{"compound": "SrY3In4", "space_group": "P4/mmm", "system": "neutral Y-on-In antisite, 32-atom cell, from the pure elements", "method": "PBEsol", "remark": "doubtful", "formation energy [eV]": 1.34}
{"compound": "(001) orthorhombic HfTa5W6 surface", "space_group": "Immm, #71", "system": "6.8 Å film", "method": "HSE06", "work function [eV]": 5.00}